Computed values

Mn3FeSi4 (01-12) (No. 146); DFT-r2SCAN; surface formation energy 1.86 J/m²
Li3MnNb4O12 (P1), (-111) surface; DFT-r2SCAN; surface formation energy 1.08 J/m²
AgTaF6 (P42/mcm), (112) surface; r2SCAN+rVV10; surface formation energy 0.29 J/m²
Li2InAlS4 (1 0 1) (No. 82); DFT-r2SCAN; surface formation energy 0.62 J/m²
eta-Hf3N2 (01-12) (No. 166); DFT-r2SCAN; surface formation energy 2.47 J/m²
barium hexafluorostannate (11-20) (No. 166); r2SCAN+rVV10; surface formation energy 0.38 J/m²
MnRh4Sn6 (2 0 -1) (No. 121); DFT-r2SCAN; surface formation energy 1.09 J/m²
Na4FeAl3O8 (0 1 0) (No. 1); DFT-r2SCAN (remark: may be polar); surface formation energy 1.33 J/m²
AgMg2AlSe4 (0 0 1) (No. 121); DFT-r2SCAN; surface formation energy 0.65 J/m²
RbNa2YI6 (R3), (02-21) surface; r2SCAN+rVV10; surface formation energy 0.22 J/m²
Sc2Ni2Si3 (Cmcm), (010) surface, no spin; DFT-r2SCAN; surface formation energy 1.60 J/m²
Au5Tl (20-21) (No. 191); DFT-r2SCAN; surface formation energy 0.69 J/m²
chalcopyrite ZnSiP2 (I-42d), (102) surface; r2SCAN+rVV10; surface formation energy 1.16 J/m²
Ti2AsH (0 1 1) (No. 63); DFT-r2SCAN; surface formation energy 1.41 J/m²
HfVTc (1 0 0) (No. 74); DFT-r2SCAN; surface formation energy 2.92 J/m²
manganese sulfide (20-23) (No. 194); DFT-r2SCAN; surface formation energy 0.69 J/m²
ordered Mg0.25Zn0.75S (3 3 1) (No. 215); r2SCAN+rVV10 (remark: may be polar); surface formation energy 0.90 J/m²
MnBe3 (P4/mmm), (100) surface; DFT-r2SCAN; surface formation energy 2.65 J/m²
RhPt3 (1 1 1) (No. 139); DFT-r2SCAN; surface formation energy 1.99 J/m²
CaCuP (10-13) (No. 194); DFT-r2SCAN; surface formation energy 1.10 J/m²
V4Mn3Os (1 1 1) (No. 47); DFT-r2SCAN; surface formation energy 2.64 J/m²
Cu3SbTe4 (1 1 2) (No. 121); DFT-r2SCAN; surface formation energy 0.29 J/m²
K2Al2Sb2O7 (0001) (No. 164); DFT-r2SCAN; surface formation energy 0.25 J/m²
Rb3Hg4Bi2 (0 0 1) (No. 12); r2SCAN+rVV10; surface formation energy 0.38 J/m²